DFT results

Within DFT-PBEsol, the band of the O-H stretch of hydrogen-bonded OH bonded to Si (one mode per cell) at the reacting site after the step O-HfCl3* + MeOH → O-HfCl2(OMe)* + HCl (earlier: HfCl4 binds at O-H and loses Cl as HCl) on α-cristobalite SiO2(101) with 4.9 single silanols per nm² (1.6 nm² cell) (remark: not checked against measurements; the product may have lower forms) is found to have a per-cell infrared absorption intensity for light polarized normal to the surface of 210 km/mol.

Within r²SCAN+rVV10, the band of the bend of OH bonded to Ga (the lower in wavenumber of 2 such; one mode per cell) at the reacting site before the step O-H* + HfCl4 → O-HfCl3* + HCl on amorphous InGaZnO4 slab bearing 6.9 OH per square nanometer of surface (1.2 nm² cell) (remark: not checked against measurements; one small patch, and a learned potential made the glass) is found to have a per-cell infrared absorption intensity for light polarized normal to the surface of 25 km/mol.